Simulation summary

| formula | space group | theory | L* value | CIELAB a* | colour coordinate b* | chroma (C*_ab) |
|---|---|---|---|---|---|---|
| RuMgB2 | #62 | r2SCAN meta-GGA | 76 | -2 | -1 | 2 |
| Sr4GaSb4 | P42/nmc | r2SCAN+rVV10 | 63 | -3 | -2 | 4 |